Calculated properties

harmonic transition-state theory on rev-vdW-DF2 run on MoI₂_ads + H_ads → MoI_ads + HI_ads on mixed Mo/Si-terminated tetragonal MoSi₂(110) (remark: this method missed its lab check on barriers; a lower path, on which other bonds change too, may exist) finished: log10 of the forward rate constant in s⁻¹ at 200 °C, per site at unit coverages = -7.9, log10 of the forward rate constant in s⁻¹ at 300 °C, per site at unit coverages = -4.2, log10 of the forward rate constant in s⁻¹ at 400 °C, per site at unit coverages = -1.7, log₁₀(k_−1/s⁻¹), reverse step, per site with θ = 1 for each reacting adsorbate, T = 300 °C = 11.8
HSE06 on r2SCAN geometries run on an extra Sb atom in amorphous SiBCN with 8% H, charge 0, mean over cells (remark: not checked against measurements; the glass is a bond-switching model; charge or spin leaves the guest in some cells; the guest binds to a flaw of the glass in some cells; may be too low, as a lower state was found) finished: migration barrier over 10 Å from the lowest-energy site = 2.52 eV
HSE06 on r2SCAN geometries run on Zn2SnO4 (P4122) with In on 12.5% of the Zn sites (3.1×10²¹ cm⁻³), periodic array of neutral dopants, site beside 4 O, at the undoped r2SCAN lattice, site symmetry 2, no spin-orbit coupling (remark: not checked against measurements; another form is close in energy, and other methods may prefer it) finished: number of free electrons per dopant atom = 1
ωB97M-V//ωB97X-D3(BJ) run on gas-phase dissociation La(OH)(OiPr)2⁺ → La(OiPr)2 + OH⁺ (remark: not checked against measurements) finished: dissociation energy D_0 = 10.03 eV
ωB97M-V//r2SCAN+rVV10 run on GaF₃(011̄2) at its fivefold site, reaction Ga* + F* + Htfac(g) → Ga(tfac)* + HF(g) (tfac = trifluoroacetylacetonate) at a top Ga atom (originally bonded to 5 F), 2.01 nm² surface cell (remark: not checked against measurements) finished: reaction energy of ligand uptake = -1.26 eV
r2SCAN+rVV10 run on α-cristobalite SiO₂(101) surface with 4.9 single silanol groups per nm², band of the Si-O stretch of OH bonded to Si (mixed with the bend of OH bonded to Si; motion of the slab's own bonds; the higher in wavenumber of 2 such; one mode per cell) at the reacting site before the step O-SiMe3* + ZrCp(NMe2)3 → O-Zr(C5H5)(NMe2)2* + SiMe3(NMe2) (earlier: SiMe3(NMe2) binds at O-H and loses NMe2 as HNMe2), cell area 1.6 nm² finished: average length of the stretching bonds = 1.630 Å, Cartesian interatomic force constant along the bond = 26.3 eV/Å², participation of the named motion in the band = 51 %
r2SCAN+rVV10 run on PH3 adsorbed on Ge(110), with one H on each top Ge atom, coverage 0.74 per nm², intact (remark: not checked against measurements) finished: ΔE_ads (negative means binding) = -0.15 eV
RPBE//rev-vdW-DF2 run on H loss from cyclo[CH(CH₂CH₃)CH₂CH₂CH₂CH₂]* to the surface, giving cyclo[C(CH₂CH₃)CH₂CH₂CH₂CH₂]* + H*, on Rh(100) (remark: the reactant is unbound in this method, so this means little) finished: activation energy from the adsorbed reactant = 1.10 eV
HSE06 ΔSCF on r2SCAN geometries run on rutile TiO2 [P42/mnm], Ga on Ti's site next to interstitial H, charge 0, atom: Ti with 6 O at 1.85 to 2.13 Å and 1 H at 2.37 Å, 2.4 Å from the defect (remark: such values missed their lab check, which had only other elements) finished: Ti 2p XPS chemical shift relative to the defect-free host = -0.18 eV
DD-r2SCAN run on tetragonal zirconium silicate [I4₁/amd], P–vacancy complex (P_Si–v_Si), most stable configuration of each charge state (remark: not checked against measurements) finished: V_rel (q = 0) = 4.0 Å^3
PBEsol run on alpha-quartz GeO2 [P3121], Sb migration by the interstitial mechanism, path: the lowest for long-range travel along one line, charge +3 (remark: not checked against measurements) finished: E_m = 0.80 eV
r2SCAN+rVV10 run on short-circuited Mo(110)/wurtzite Al₀.₆₇Sc₀.₃₃N(0001)/Mo(110) capacitor, 8 cation planes thick, ordered alloy with zigzag chains of the rarer cation, bcc Mo strained to fit the film, abrupt single-domain model, with Sc in place of all the outermost cations at its top interface, polarized away from the top interface (remark: not checked against measurements; carriers spilled into the film in r2SCAN+rVV10, so barriers and fields reflect a pinned band edge, not the interface) finished: fraction of the bulk out-of-plane polarization retained at the center of the film = 110 %
a mean-field microkinetic model on rev-vdW-DF2 (worse than guessing on published processes) run on Ru(dmpd)2/purge/O₂/purge cycle for thermal ALD of Ru on Ru(101̄5), doses: 10 Pa for 2 s then 100 Pa for 10 s, with 5 s purges, dmpd: 2,4-dimethylpentadienyl (remark: this model missed its lab check; every site acts as a step edge in the model; the precursor already loosens a ligand as it lands; the model has no sink for the precursor's carbon, so any that stays limits growth; saturation is unsure, as dense layers rebuild the surface; self-limited growth) finished: net Ru growth per cycle at 200 °C = 4.0 atoms/nm², net Ru growth per cycle at 300 °C = 3.1 atoms/nm², net Ru growth per cycle at 400 °C = 2.1 atoms/nm²
r2SCAN run on non-crystalline In-Zn oxide of metal composition In:Zn = 1:5, O atom (bonded to 1 In and 3 Zn; 2.31 Å from the defect) at an O vacancy with one H 2.3 Å away (charge -1; as H on metal; the missing O was bonded to 1 In and 4 Zn; the metals nearest to the vacant site are Zn at 1.5 Å, Zn at 1.7 Å, Zn at 2.0 Å, Zn at 2.4 Å and In at 2.4 Å) (remark: not checked against measurements; a learned potential made the glass; it may ionize in a larger cell; metals trap two of the electrons, and in HSE06 such forms are almost never as stable as charge +1; without the cell's charged background, about 0.2 eV higher per unit of positive charge; with the core hole its sign may differ) finished: O 1s XPS binding energy shift (initial-state approximation) referenced to the mean of all O sites in the defect-free film = -0.50 eV, initial-state contribution to the O 1s binding energy shift, referenced to the same atom with no defect present = -0.22 eV
r2SCAN run on monoclinic ordered Ga₀.₁₂₅Al₀.₈₇₅N [Cm], Nb substituting for Ga (Nb_Ga), chemically ordered alloy finished: closest niobium–nitrogen distance, charge state +2 = 1.95 Å, distance of the Nb atom from the lattice site, charge +2 = 0.05 Å, closest niobium–nitrogen distance, charge state +1 = 1.98 Å, distance of the Nb atom from the lattice site, charge +1 = 0.16 Å, closest niobium–nitrogen distance, charge state 0 = 2.05 Å, distance of the Nb atom from the lattice site, charge 0 = 0.27 Å
r2SCAN with half a core hole run on amorphous In-Zn oxide (In:Zn = 5:1), O atom (neighbours Zn at 2.01 Å (which has 4 O), In at 2.04 Å (6 O), Zn at 2.07 Å (4 O), In at 2.11 Å (6 O)), defect-free, quenched sample 6, 1 eV broadening, energy scale calibrated to ZnO's measured peak (remark: such values missed their lab check; a learned potential made the glass) finished: photon energy at which the O K-edge absorption cross section first reaches 0.25 Mb = 531.82 eV, O K-edge absorption centroid position in the 528–548 eV window = 538.70 eV, 1st peak energy in O K-XANES (of 2 peaks) = 533.5 eV, O K-edge photoabsorption peak location (no. 2 of 2) = 539.2 eV
r2SCAN run on cubic KTO [Pm3̄m], cubic perovskite, uniaxial tensile stress along [110], all other stress components zero (remark: run without spin, though a magnetic state lies lower at the highest stress; past the first instability in r2SCAN) finished: true stress σ at a tensile strain of 15% = 38.8 GPa, true stress σ at a tensile strain of 17.5% = 43.7 GPa, true stress σ at a tensile strain of 20% = 48.1 GPa, true stress σ at a tensile strain of 22.5% = 51.8 GPa, true stress σ at a tensile strain of 25% = 55.0 GPa, true stress σ at a tensile strain of 27.5% = 57.7 GPa
RPBE//r2SCAN+rVV10 run on Pd(111) surface carrying 11.4 adsorbed chlorine atoms per nm², with no termination before adsorption, reaction HCl(g) → Cl(surface) + 1/2 H2(g), 0.79 nm² surface cell (remark: r2SCAN+rVV10 missed its lab check; a rebuilt layer, which a real surface needn't reach; its electronic state is in doubt; r2SCAN+rVV10's magnetism here may be an artefact) finished: mean energy change of the reaction on going from zero to this coverage = 0.10 eV
r2SCAN+rVV10 run on bare hexagonal La2O3(0001), Cl atom (in Cl4Si2; bonded to Si; one of 2 alike) of reacted Si2Cl6 (split into Cl4Si2 (on La and O) and 2 × Cl (on La)), coverage 0.83 per nm² (remark: other products may be lower) finished: chlorine–silicon bond length = 2.03 Å, height above the topmost non-hydrogen atom of the adsorbate-free surface = 3.6 Å
TASK on r2SCAN geometries run on cubic SrTiO3 (Pm-3m) with Ce on 12.5% of the Ti sites (2.1×10²¹ cm⁻³), periodic array of neutral dopants, at the undoped r2SCAN lattice, no spin-orbit coupling (remark: not checked against measurements; forms that distort the whole host were lower) finished: free carriers per dopant in the host bands = 0.00
HISS run on Si on Hf's site near the interface of monoclinic HfO2(001) on amorphous SiO2, m-HfO₂, 5.8 Å from interface 1, 7×O coordination (remark: one site in one model; shallow levels aren't counted; includes a wider rearrangement of the stack) finished: favored charge state at E_F = E_V of monoclinic HfO₂ = 2 e, stable charge with the Fermi level at the CBM of monoclinic HfO₂ = -2 e
RPBE run on volume diffusion of germanium in iridium (remark: the same calculation in r2SCAN missed its lab check) finished: activation energy for diffusion (including any defect formation energy) = 3.30 eV
RPBE//rev-vdW-DF2 run on reaction MoH2Cp2* → MoH2(cyclo[CCHCHCHCH])(Cp)* + H* on Mo(111) (remark: an adsorbate's ring lies on the surface, and has nearly left its metal; it probably has a faster way to split; only an estimate, as no saddle converged; further bonds break past the saddle) finished: activation energy from the adsorbed reactant = 1.16 eV
HSE06 run on MgO [Fm-3m], Ga on Mg's site, charge 0, spin 1/2, about Oh symmetry, nucleus: O with 5 Mg at 2.06 to 2.11 Å and 1 Ga at 2.19 Å, 2.19 Å from the atom with the most spin, mean of 6 alike (remark: this charge is never the stable one) finished: ¹⁷O hyperfine coupling (A_xx + A_yy + A_zz)/3 = -123 MHz, anisotropic part b of the ¹⁷O hyperfine interaction (A∥ = a_iso + 2b) = -10.8 MHz, ¹⁷O C_Q = -1.13 MHz, nuclear quadrupole coupling asymmetry η = 0.00, local spin population from Voronoi analysis = 0.076 electrons, s contribution to the site's PAW-sphere spin magnetisation = 0.013 electrons